Calculated properties

crystal; symmetry; functional; result
Cd2SeSn2Te3; Pm, #6; r²SCAN; average nearest-neighbor distance around Sn (CN = 3) 3.007 Å
Rb2SrSnPbSe4; Cm; r²SCAN; "average nearest-neighbor distance around Sn (CN = 3) 2.719 Å; average nearest-neighbor distance around Pb (CN = 3) 2.828 Å"
BaO3Sn2; C2/c, #15; r²SCAN; average nearest-neighbor distance around Sn (CN = 3) 2.082 Å
SnTiO3; P21/m; r²SCAN+rVV10; average nearest-neighbor distance around Sn (CN = 3) 2.198 Å